With PBEsol, we obtain for the (112̄0) ordered Ga₀.₂Al₀.₈Sb surface (space group R3m) (8.7-Å-thick slab) a surface energy of 0.60 J m⁻². With PBE+D3(BJ), we obtain for the (112̄0) Sn₄C₃Ge surface (space group R3m) (7.5-Å-thick slab) (remark: doubtful: it includes the strain energy of another functional's geometry) a surface energy of 1.16 J m⁻². Calculations on the (112̄0) rhombohedral Sb surface (space group R3̄m) (8.8-Å-thick slab) with PW91 yield a surface energy of 0.37 J m⁻². With PET-OMat-S (machine-learned potential), we obtain for the (010) InScS₃ surface (space group Cm) (3.8-Å-thick slab) a surface energy of 0.25 J m⁻². With PBEsol, we obtain for the (001) surface of C49 TiSi2 (space group Cmcm) (8.9 Å film) (remark: doubtful: it includes the strain energy of another functional's geometry) a surface energy of 1.92 J m⁻². Calculations on the (001) surface of InTe (space group Fm-3m) (18.9 Å film) with PBE yield a surface energy of 0.19 J m⁻². Calculations on the (010) BiNaS₂ surface (space group Fdd2) (5.8-Å-thick slab) with PBE (remark: doubtful: it includes the strain energy of another functional's geometry) yield a surface energy of 0.21 J m⁻². Calculations on the (11-20) surface of Lu (space group P63/mmc) (7.0 Å film) with PBE yield a surface energy of 1.11 J m⁻². Calculations on the (10-10) surface of wurtzite GaN (space group P63mc) (5.5 Å film) with PBE (remark: doubtful: it includes the strain energy of another functional's geometry) yield a surface energy of 1.71 J m⁻². With PBEsol, we obtain for the (112̄0) Ga₂NAs surface (space group R3m) (3.6-Å-thick slab) a surface energy of 0.25 J m⁻². Calculations on the (100) surface of LaIrSi3 (space group I4mm) (8.6 Å film) with PBEsol (remark: doubtful: it includes the strain energy of another functional's geometry) yield a surface energy of 1.45 J m⁻². Calculations on the (111) L12 NiFe₃ surface (8.0-Å-thick slab) with EAM (force field) yield a surface energy of 1.62 J m⁻². Calculations on the (112̄0) Sc₂CSe surface (space group R3m) (5.7-Å-thick slab) with r2SCAN yield a surface energy of 0.86 J m⁻². With LDA, we obtain for the (001) Al₂Ga₂GeO₈ surface (space group C2/m) (22.9-Å-thick slab) (remark: doubtful: it includes the strain energy of another functional's geometry) a surface energy of 1.82 J m⁻². Calculations on the (112̄0) Al₄Li₅ surface (space group P3̄m1) (4.5-Å-thick slab) with PBE+D3(BJ) (remark: doubtful: it includes the strain energy of another functional's geometry) yield a surface energy of 0.98 J m⁻². With rVV10, we obtain for the (112̄0) AlGaInAs₃ surface (space group P3m1) (4.2-Å-thick slab) (remark: doubtful: it includes the strain energy of another functional's geometry) a surface energy of 0.57 J m⁻². Calculations on the (001) surface of α-cristobalite-like CO2 (space group P41212) (4.2 Å film) with LDA (remark: doubtful: it includes the strain energy of another functional's geometry) yield a surface energy of -0.21 J m⁻². With r2SCAN, we obtain for the (100) TaLaSr₂As₄ surface (space group C2/m) (14.3-Å-thick slab) (remark: doubtful: it includes the strain energy of another functional's geometry) a surface energy of 1.24 J m⁻². With AM05, we obtain for the (110) monoclinic NaOH surface (9.4-Å-thick slab) (remark: doubtful) a surface energy of 0.19 J m⁻². With LDA, we obtain for the (100) B₃Sb₂As surface (space group Imm2) (7.2-Å-thick slab) (remark: doubtful: it includes the strain energy of another functional's geometry) a surface energy of 1.49 J m⁻². Calculations on the (010) GeSi₂N₄ surface (space group P2₁/m) (6.0-Å-thick slab) with PET-OMat-S+D3(BJ) (machine-learned potential) yield a surface energy of 2.68 J m⁻². Calculations on the (100) VTiGeSi₃ surface (space group C2) (6.3-Å-thick slab) with PET-OMAD-S (machine-learned potential) yield a surface energy of 1.98 J m⁻². With WC, we obtain for the (112̄0) NiCoSi₄ surface (space group R3̄m) (3.8-Å-thick slab) (remark: doubtful: it includes the strain energy of another functional's geometry) a surface energy of 1.78 J m⁻². Calculations on the (112̄0) ordered Hg₀.₅Zn₀.₅S surface (space group R3m) (6.0-Å-thick slab) with PET-OMat-S (machine-learned potential) yield a surface energy of 0.25 J m⁻². With PBE, we obtain for the (0001) LuF₃ surface (space group P3̄c1) (3.4-Å-thick slab) a surface energy of 0.38 J m⁻². Calculations on the (100) InAgSe₂ surface (space group P4/nmm) (7.9-Å-thick slab) with PBEsol yield a surface energy of 0.43 J m⁻². With LDA, we obtain for the (110) rock-salt CdTe surface (space group Fm3̄m) (12.9-Å-thick slab) (remark: doubtful: it includes the strain energy of another functional's geometry) a surface energy of 0.50 J m⁻². With PBE+D3(BJ), we obtain for the (010) surface of orthorhombic MgSiN2 (space group Pna21) (9.7 Å film) (remark: doubtful: it includes the strain energy of another functional's geometry) a surface energy of 2.42 J m⁻². Calculations on the (112̄0) CrP surface (space group P6₃/mmc) (6.0-Å-thick slab) with LDA (remark: doubtful) yield a surface energy of 2.30 J m⁻². Calculations on the (0001) hexagonal TaSi₂ surface (10.9-Å-thick slab) with LDA yield a surface energy of 2.70 J m⁻². With PBE, we obtain for the (112̄0) VAlC₂ surface (space group P3m1) (6.8-Å-thick slab) a surface energy of 1.88 J m⁻². Calculations on the (101̄0) ε-TaN surface (space group P6̄2m) (12.1-Å-thick slab) with PET-OMat-S (machine-learned potential) yield a surface energy of 2.12 J m⁻².